Calculated properties

We ran DFT (r2SCAN) on MgCd₂HgSe₄ (magnesium cadmium mercury selenide) in P3m1, no. 156 and found that its formation enthalpy is -0.80 eV/atom.
When AsGaO₃ in P4mm, no. 99 is calculated with rev-vdW-DF2, the formation enthalpy is -1.38 eV/atom.
When MgTiCl₆ (magnesium titanium chloride) in P3̄, no. 147 is calculated with DFT (LDA) (remark: doubtful: it includes the strain energy of another functional's geometry), the formation enthalpy is -1.84 eV/atom.
We ran r2SCAN-L on Hf2WS2Se4 in Cm (remark: doubtful: it includes the strain energy of another functional's geometry) and found that its formation enthalpy is -1.11 eV/atom.